Compound	Symmetry	System	Method	Remark	Result
(001)-oriented polar orthorhombic Hf0.5Zr0.5O2 (space group Pca2_1) between short-circuited (110)-oriented tungsten electrodes	-	8 cation planes thick, ordered alloy, bcc W strained to fit the film, abrupt single-domain model, polarization counted from cubic fluorite, with Sr in place of all the outermost cations and 1 O removed for each outermost cation at its top interface, at the bottom electrode	LDA on r2SCAN+rVV10 geometries	the same calculation in r2SCAN+rVV10 missed its lab check; includes any change in the interface's bonding	change in the electron barrier on polarization switching (pointing away from the electrode minus toward it) -0.19 eV
bare TiO2 anatase (101) surface	-	surface Ti atom (bonded to 5 O, and to C of the adsorbate; 0.7 Å below the adsorbate-free surface's top heavy atom; one of 2 alike) beside intact adsorbed MgCp2, coverage 0.86 × 10¹⁴ cm⁻²	PBEsol ΔSCF on r2SCAN+rVV10 geometries	its lab check passed, but had no case like this; partly dissociated, with a bond stretched by over 18%; less sure, as electrons probably drifted into a level that the hole pulls down; less sure for a transition metal in a compound	core-level Ti 2p3/2 binding-energy shift (relative to the substrate's own line) -0.34 eV
baddeleyite-type hafnium(IV) oxide	-	pair made of W on the Hf site and Y on the Hf site, lowest-energy configuration for each charge state	DD-r2SCAN	the supercell may bias an open shell's anisotropy; not checked against measurements	lowest principal value of the elastic dipole (positive if it expands the crystal) (charge -1, Fermi level at the valence band top) 4.0 eV; middle principal value of the elastic dipole (positive if it expands the crystal) (charge -1, Fermi level at the valence band top) 5.4 eV; highest principal value of the elastic dipole (positive if it expands the crystal) (charge -1, Fermi level at the valence band top) 10.8 eV
clean Ge(001)-(2×1) surface	-	neutral Se atom on Ge's site, cell cross-section 1.28 nm² parallel to the surface	HSE06-D3(BJ)//r2SCAN+rVV10	r2SCAN+rVV10 missed its lab check; includes a rearrangement of the surface; may include the trapping of the dopant's carrier; the dopant has lost some of that site's bonds	segregation energy from the ninth atomic layer to the fourth atomic layer (under a dimer row) (negative if favourable) -1.20 eV
reaction Ru(EtCp)(dmpd)* → Ru(dmpd)* + (EtCp)* on Ru(10-15) precovered with 5.9 NH per nm²	-	1.69 nm² cell, dmpd: 2,4-dimethylpentadienyl	harmonic transition-state theory on r2SCAN+rVV10//rev-vdW-DF2	the same calculation in rev-vdW-DF2 missed its lab check on clean surfaces' barriers; the barrier may be far too high, as the path may not begin at the reactant's lowest pose; the saddle has no imaginary mode on a rigid slab; the layer rearranges into a higher form than its reference, and a lower one may exist; the search may have missed a lower arrangement of the layer; may be too fast, as any rise to the separated fragments isn't counted	log10 of the reaction probability per collision from the gas (300 °C, if the layer doesn't block it) 0.0
cation-codoped polar orthorhombic Hf0.5Zr0.5O2 containing La (3.12% of cation sites) and P (3.12% of cation sites)	-	mechanically free, single Hf15Zr15LaPO64 SQS, monodomain, long axis as 1, polarization as 3, sign of P taken from the fluorite reference	r²SCAN	not checked against measurements	elastic constant C44 84 GPa; elastic constant C55 72 GPa; elastic constant C66 109 GPa
Cu at the coincidence interface of Rh(111) with two sheets of graphene	-	most stable site, one solute atom per 0.81 nm², matched at 13:16 surface cells, rotated by 13.9°, graphene strained by -1.6% and -1.6%	r2SCAN+rVV10	an idealized interface, with no sites tried inside the graphene	shortest Cu-Rh distance from the solute 2.65 Å; shortest Cu-C distance from the solute 3.38 Å; Bader charge of the Cu solute 0.18 e; Hirshfeld magnetic moment of the Cu solute 0.00 μB; Voronoi volume of the Cu solute 16.3 Å³
a-Al2O3 surface, F surface density 7.2 nm⁻²	-	ligand transfer F* + Zn(CH3)2 → CH3* + ZnF(CH3), which hands CH3 to a top Al atom (originally bonded to 2 O and 2 F), simulation cell with a 1.11 nm² cross-section parallel to the surface	transition-state theory on r2SCAN+rVV10	this method missed its lab check on barriers; one patch of a glass that a learned potential made; the products lie above the transition state; the surface is metastable, as it has a lower form	log10 of the rate of crossing the barrier in s⁻¹ (from the gas at 1 Torr, per free site, 150 °C) 2.5; log10 of the rate of crossing the barrier in s⁻¹ (from the gas at 1 Torr, per free site, 250 °C) 2.2; log10 of the rate of crossing the barrier in s⁻¹ (from the gas at 1 Torr, per free site, 350 °C) 2.1; log10 of the rate constant of crossing the barrier in s⁻¹ (from the adsorbed state, 150 °C) 6.7; log10 of the rate constant of crossing the barrier in s⁻¹ (from the adsorbed state, 250 °C) 7.7; log10 of the rate constant of crossing the barrier in s⁻¹ (from the adsorbed state, 350 °C) 8.4
hydroxylated MgO(111), with 13.1 bridging OH per nm²	-	reaction O-Mg(C5H5)* + O3 → O-Mg(C5H5O3)* (oxidant's insertion; following O-H* + MgCp2 → O-Mg(C5H5)* + CpH; the grafted Mg is bonded to one O and two OH of the surface), 0.91 nm² cell	HSE06-D3(BJ)//r2SCAN+rVV10	not checked against measurements	reaction energy (from the separated reactants to the product) -1.35 eV
platinum dialuminide (PtAl2)	Fm-3m, cubic	Co on the Al site	optB86b-vdW on r2SCAN geometries	not checked against measurements	solution energy (against bulk Co and bulk Al) 1.79 eV
4H-SiC(11-20):H surface	-	reaction NH3(g) + H* → NH2* + H2(g) (exchange with a surface group; the two bonds swap partners) at a surface Si atom, calculated in a cell of 1.07 square nanometers	r2SCAN+rVV10	not checked against measurements	activation barrier (from the adsorbed state) 2.28 eV; transition-state energy (relative to the separated reactants) 2.10 eV; reverse barrier (from the adsorbed products) 2.56 eV; overall barrier (largest rise from any state to a later one, desorption included) 2.28 eV
amorphous In-Ga-Zn-O (In:Ga:Zn = 1:3:6)	-	O atom (bonded to 1 Ga and 3 Zn; 3.09 Å from the defect) at interstitial H (charge +1; as a hydroxyl; nearest metals Ga at 2.4 Å, Zn at 2.6 Å, Zn at 2.6 Å, Ga at 2.8 Å and Zn at 3.1 Å)	HSE06 on r2SCAN geometries	such values missed their lab check; a learned potential made the glass	quadrupole coupling C_Q of ¹⁷O -3.54 MHz
α-quartz germanium(IV) oxide	P3121, trigonal	pair made of N on the O site and an interstitial H atom, charge 0, C1 symmetry, local vibrational mode: the 2nd highest of 3, a bend or wag of H across its bond to N	r²SCAN	-	harmonic wavenumber 1221 cm-1; harmonic wavenumber (¹⁵N in place of ¹⁴N at the defect's N) 1215 cm-1
H transfer from adsorbed CH3CHCHC to the Si/Ti-terminated C54-TiSi2(131) surface (unit cell with a < b < c) to give CH2CHCHC* and H*	-	-	optB88-vdW//rev-vdW-DF2	not checked against measurements	reaction energy (each species adsorbed separately) 0.15 eV
splitting of HCOOH* into HCO* and OH* on the (110) face of molybdenum with preadsorbed oxygen at 6.2 × 10¹⁴ cm⁻²	-	1.12 nm² of surface per periodic cell	harmonic transition-state theory on r2SCAN+rVV10//rev-vdW-DF2	the same calculation in rev-vdW-DF2 missed its lab check on clean surfaces' barriers; the layer rearranges into a higher form than its reference, and a lower one may exist; any barrier to entering the layer is left out	log10 of the reaction probability per collision from the gas (300 °C, if the layer doesn't block it) 0.0
Al2SbAs	P-4m2, tetragonal	Gd on the Al site, chemically ordered alloy, growth conditions giving the lowest formation energy, Δμ(Gd) = -2.43 eV, Δμ(Al) = 0 eV with respect to elemental Gd and Al	r2SCAN+rVV10 with HSE06 band edges	the guest's 4f shell is frozen; not checked against measurements	formation energy with Fermi level at valence band top (charge 0) 2.09 eV; formation energy with Fermi level in mid gap 2.09 eV
the product complex of the gas-phase protolysis Hf(N(CH3)2)4 + (CH3)3CNH2 → Hf((CH3)3CNH)(N(CH3)2)3 + HN(CH3)2	-	singlet	PW6B95-D3(BJ)//ωB97X-D3(BJ)	not checked against measurements	enthalpy at 298 K relative to the separated reactants -62.9 kJ/mol
diamond (carbon)	-	pair made of a substitutional B dopant and a substitutional Mg dopant, charge -1, C3v symmetry, local vibrational mode: the only one, 2-fold degenerate	RPBE at r2SCAN's lattice	-	harmonic wavenumber 1395 cm-1
Al7BN8	Cm	C on B's site, an ordered alloy	DD-RSH-CAM	-	distance from the C atom to its nearest neighbour, N (charge -3) 1.59 Å; displacement of the C atom from the lattice site (charge -3) 0.98 Å
CH2CH(CH2)NH2* → CH2CH(CH2)NH* + H* on the Al-terminated NiAl(100) surface	-	-	RPBE//rev-vdW-DF2	not checked against measurements	reaction energy (each species adsorbed separately) -0.75 eV
CuPd	Pm-3m, cubic	tensile axis ∥ [100], all other σ_ij = 0	r²SCAN	past the first instability in r2SCAN	shortest Cu-Cu distance (among the unstrained crystal's neighbours, at the highest stress) 2.88 Å; longest Cu-Cu distance (among the unstrained crystal's neighbours, at the highest stress) 3.20 Å; shortest Pd-Pd distance (among the unstrained crystal's neighbours, at the highest stress) 2.88 Å; longest Pd-Pd distance (among the unstrained crystal's neighbours, at the highest stress) 3.20 Å; shortest Cu-Pd distance (among the unstrained crystal's neighbours, at the highest stress) 2.59 Å; longest Cu-Pd distance (among the unstrained crystal's neighbours, at the highest stress) 2.59 Å
second transition state in the aqueous oxidation of the Si-Si bond of SiF2-Si on an edge of a ten-atom cage cut from silicon and capped with H, as on a (100) face (a cluster model of silicon) by H2O2 with HF	-	3 further explicit waters, etchant at 1 mol/L, its parts already together, multistep oxidation; at this point: Si-O forms, Si-Si breaks, O-O breaks and H transfer	B3LYP-D4/C-PCM	-	Si-Si distance (bond to the leaving group) 2.474 Å; magnitude of the imaginary frequency 263 cm-1
restructured bare (0001) surface of β-Si3N4 following adsorption of 1.3 molecules of HF per square nanometer	-	simulation cell with a 1.50 nm² cross-section parallel to the surface	r2SCAN+rVV10	from a provisional projection	mean ICOHP of the intact back bonds to N before the modification (surface Si bonded to 1 F of the added atoms) -9.23 eV; mean ICOHP of the intact back bonds to N after the modification (surface Si bonded to 1 F of the added atoms) -7.94 eV
SiH3N(CH3)2 on Ni/Si-terminated NiSi(111) with 3.5 preadsorbed N(CH3)2 per nm²	-	1.16 nm² of surface per periodic cell	rev-vdW-DF2	a rough estimate, and no saddle; the path's top lies elsewhere	energy to press the molecule through the layer, relative to the gas 0.52 eV
bixbyite diindium trioxide	-	pair made of Al on the In site and Mo on the In site, charge +1, spin 1, on the In site with 6 O at a mean 2.18 Å and the In site with 6 O at a mean 2.19 Å, about C1 symmetry, nucleus: In with 6 O at 2.16 to 2.28 Å, 3.38 Å from the atom with the most spin	DD-PBE0 on HSE06 geometries	-	quadrupole coupling eQVzz/h of ¹¹⁵In 181 MHz; net spin on the atom (in its Voronoi cell) 0.011 electrons
V_O carrying 2 extra H atoms near the amorphous SiO2/orthorhombic Hf0.5Zr0.5O2(100) interface	-	0.6 Å deep in a-SiO2, measured from interface 1	r²SCAN	one site in one model; the passivant doesn't stay bonded at the defect; this method missed its lab check	O-H bond length (charge state +4) 0.978 Å; harmonic O-H stretch wavenumber (charge state +4) 3503 cm-1; anharmonic O-H stretch wavenumber (charge state +4) 3272 cm-1; harmonic O-D stretch wavenumber (charge state +4) 2550 cm-1; anharmonic O-D stretch wavenumber (charge state +4) 2428 cm-1
non-crystalline In-Zn oxide of metal composition In:Zn = 5:1	-	O atom (bonded to 3 In and 1 Zn; 2.94 Å from the defect) at an O vacancy (charge 0; the missing O was bonded to 1 In and 2 Zn; nearest metals Zn at 1.6 Å, Zn at 1.6 Å, In at 1.8 Å, In at 3.1 Å and In at 3.6 Å)	r²SCAN	such values missed their lab check; a learned potential made the glass	quadrupole coupling C_Q of ¹⁷O 2.07 MHz; field-gradient asymmetry η 0.53
NH2 on Ge(111) terminated by one Cl atom per surface Ge atom	-	adsorbed as the whole molecule, 0.80 per square nanometre	r2SCAN+rVV10	distant slab atoms move, so it may depend on the cell's size	net Bader charge on the adsorbate -0.42 e; vacuum level shift on adsorption -0.28 eV; magnitude of the adsorbate's Hirshfeld spin moment 0.14 μB
α-cristobalite SiO2(101) slab terminated by 2.4 Me3SiO and 2.4 OH groups per nm² of surface	-	In atom (bonded to 3 Cl, and to O of the surface) of intact adsorbed InCl3, coverage 0.61 × 10¹⁴ cm⁻²	r2SCAN ΔSCF on r2SCAN+rVV10 geometries	not checked against measurements; one of several forms of this termination	core-level In 3d5/2 binding-energy shift (relative to In bonded to 3 Cl in gaseous InCl3) -2.19 eV; initial-state part of the In 3d5/2 shift (relative to In bonded to 3 Cl in gaseous InCl3) -1.26 eV; final-state (screening) part of the In 3d5/2 shift (relative to In bonded to 3 Cl in gaseous InCl3) -0.93 eV
gaseous Ta(O)Me	-	name: methyloxotantalum	ωB97M-V//ωB97X-D3(BJ)	not checked against measurements; spin-contaminated; lacks much of the ion's spin-orbit lowering	adiabatic electron affinity 1.25 eV
clean monoclinic WO3(001) surface after O-to-S exchange at 1.8 sites per nm²	-	reaction O(surface) + 1/2 S2(g) → S(surface) + 1/2 O2(g), simulation cell with a 1.08 nm² cross-section parallel to the surface	rev-vdW-DF2//r2SCAN+rVV10	not checked against measurements	mean reaction energy (from zero up to this coverage) 1.74 eV
aluminium nitride (AlN)	-	pair made of O on the N site and Y on the Al site, charge 0, spin 1/2, about C1 symmetry, nucleus: N with 4 Al at 1.87 to 1.90 Å, 1.9 Å from the atom with the most spin	HSE	this charge is never the stable one	net p spin on the atom (in its PAW sphere) 0.027 electrons